Computed values

ordered InP0.4As0.6 [Imm2, No. 44] / r2SCAN+D3(BJ) (remark: doubtful: it includes the strain energy of another functional's geometry) / formation enthalpy: -0.36 eV per atom
ScNaSSe [R3m] / PET-MAD-S 1.6 (machine-learned potential) / formation enthalpy: -1.85 eV per atom